Simulation summary

- gaseous GeH2(py)⁺, doublet, cation of: dihydrido(pyridine)germanium: ωB97X-D3(BJ) centre-to-ligand Ge–H distance 1.536 angstrom, r(Ge-N) 1.958 angstrom, angle subtended at Ge by two H atoms 117 deg, H–Ge–N valence angle 102 deg
- hydrogen-passivated silicon (001) 2×1 surface with one buried P atom just under the reaction site, reaction H* + H* → H2(g) (recombinative desorption) at neighbouring atoms of two dimers in one row (Si-H and Si-H), periodic surface cell, 2.36 nm²: transition-state theory on rev-vdW-DF2//r2SCAN+rVV10 (remark: r2SCAN+rVV10 missed its lab check on barriers) log k (base 10, s⁻¹), 400 °C 2.7, log k (base 10, s⁻¹), 600 °C 5.2, log k (base 10, s⁻¹), 800 °C 6.8, log k (base 10, s⁻¹), 1000 °C 7.9
- clean α-Al2O3(0001), surface Al atom (bonded to 3 O, and to F of the adsorbate; 0.3 Å above the adsorbate-free surface's top heavy atom; one of 2 alike) beside the adsorbed product of the step MoF6 → MoF5* + F*, areal coverage of 0.73 per square nanometer: PBEsol ΔSCF on r2SCAN+rVV10 geometries (remark: its lab check passed, but had no case like this; the product may have lower forms) binding energy offset of the aluminum 2p3/2 photoemission peak from the substrate's own peak 0.49 eV
- α-Ga2O3, substitutional As on the O site (As_O), charge state -1, free-carrier scattering neglected, defect concentration 1 × 10²⁰ cm⁻³, directionally averaged: r2SCAN + T-matrix and Boltzmann transport (remark: this method missed its lab check on dopants that give free carriers) LTC at 300 K with the defect modelled solely by its mass difference ΔM 15.8 W/(m·K)